DFT results

BiO6Sc3 (R3, No. 146) by BLYP -> E_f -3.07 eV atom⁻¹
AlSbV2Y2 (Amm2, No. 38) by RPBE (remark: not the ground state; doubtful: it includes the strain energy of another functional's geometry) -> E_f -0.24 eV atom⁻¹
Ti3Mo2N5 (R-3m) by PET-OMat-S (machine-learned potential) -> E_f -1.15 eV atom⁻¹
B2MoRuW (Cmmm, No. 65) by SevenNet-l3i5 (machine-learned potential) -> E_f -0.31 eV atom⁻¹
BaAl2TiO6 (P4/mmm) by DFT (PBEsol) -> E_f -2.67 eV atom⁻¹
Hg2SSe (P3m1, No. 156) by DFT (r2SCAN) -> E_f -0.21 eV atom⁻¹
GeSi14Sn (P-42m, No. 111) by r²SCAN+rVV10+SOC (remark: doubtful: it includes the strain energy of another functional's geometry) -> E_f 0.04 eV atom⁻¹
Cd3MgO4 (P-43m, No. 215) by DFT (PBEsol) (remark: doubtful: it includes the strain energy of another functional's geometry) -> E_f -1.42 eV atom⁻¹